Computed values

According to LAK on r2SCAN geometries, a Zn atom (bonded to 5 O; 3.92 Å from the defect) at an O vacancy (charge 0; the missing O was bonded to 1 In, 2 Ga and 1 Zn; nearest metals Ga at 1.8 Å, In at 1.8 Å, Zn at 2.5 Å, Ga at 2.5 Å and Ga at 3.5 Å) in a-In–Ga–Zn–O with cation ratio In:Ga:Zn = 3:2:1 (remark: such values missed their lab check; a learned potential made the glass) has a quadrupole coupling C_Q of ⁶⁷Zn of 11.2 MHz.

At the HSE06-D3(BJ)//r2SCAN+rVV10 level, the reaction Sn* + 4 F* + 2 HI(g) → Sn vacancy + SnF2I2(g) + 2 HF(g) at a top Sn atom (originally bonded to 5 O and 1 F) on surface-fluorinated rutile-type SnO2(110) with an areal F density of 9.3 nm⁻² (periodic surface cell, 1.29 nm² in area) (remark: r2SCAN+rVV10 missed its lab check on which materials etch; sensitive to the slab's thickness) shows an overall reaction energy per atom removed of 4.10 eV.

According to HISS, a regular Si-Si bond with added NH near the interface of SiO2 on Si0.5Ge0.5(001) strained to Si (1.6 Å from interface 1 on the Si0.5Ge0.5 side) (remark: one site in one model; a lower structure may be missing; not checked against measurements) has a passivation reaction energy (negative if exothermic) exchanging atoms with N2 molecules and H2 molecules (Fermi level at mid-gap of Si0.5Ge0.5) of -1.45 eV and a passivation reaction energy (negative if exothermic) from NH3, releasing H2 (Fermi level at mid-gap of Si0.5Ge0.5) of -0.23 eV.

According to r2SCAN+rVV10, the etch step (*Ge)(*GeH)2Ge(OH) + H2O(g) + NH3(g) → (*GeH)2Ge(OH)2 + *GeH + NH3(g) (H2O breaking the Ge-Ge back bond, with NH3 as the proton's relay) on Ge(110), with one H on each top Ge atom (1.36 nm² cell) has a length of the new Ge-O bond in the product of 1.80 Å and a length of the new Ge-H bond in the product of 1.54 Å.

At the DFT-PBEsol level, BAs [F-43m] (tensile axis [100], superimposed isotropic tension held at 2 GPa, remaining stresses relaxed, with the hydrostatically expanded crystal as the stress and strain reference) (remark: not checked against measurements) shows an ideal tensile strength (first peak of the true stress) of 48.1 GPa and an engineering tensile strain at the peak stress of 30 %.

At the PBEsol ΔSCF on r2SCAN geometries level, the complex formed by a substitutional germanium atom and a substitutional beryllium atom (Ge_C–Be_C) in cubic diamond (C) (charge 0, atom: Ge with 6 C at 1.83 to 2.33 Å and 1 Be at 1.98 Å, part of the defect) (remark: such values missed their lab check; one k-point can split like atoms by about 0.3 eV) shows a core-level Ge 2p binding-energy shift (relative to Ge on C's site at charge 0) of 0.35 eV.

At the r2SCAN ΔSCF on r2SCAN+rVV10 geometries level, an F atom (in CH3F4W; bonded to W; accepting an H bond from O; one of 4 alike) of the adsorbed product of the step O-WF5* + AlMe3 → O-WMeF4* + AlMe2F (earlier: WF6 binds at O-H and loses F as HF) on α-cristobalite SiO2(101) with 4.9 Q³ silanols/nm² (adsorption density 0.61 nm⁻²) (remark: its lab check passed, but had no case like this; the product may have lower forms) shows a core-level F 1s binding energy (from the vacuum level of the adsorbate-free surface, calibrated to one measured line) of 691.29 eV.

At the rev-vdW-DF2 level, the reaction N2H4* → NH2NH* + H* on Mo(110) with 1.1 toluene per nm² preadsorbed (slab area 1.75 × 10⁻¹⁴ cm² per cell) (remark: this method missed its lab check on clean surfaces' barriers) shows an activation barrier from the adsorbed reactant of 0.50 eV and a reverse activation barrier from the separately adsorbed products of 1.84 eV.